Sb3S4 (P63/m, no. 176)
functional: DFT-PBEsol
electronic DOS in a window of about ±0.4 eV centered on the Fermi energy: 0.391 states/eV per atom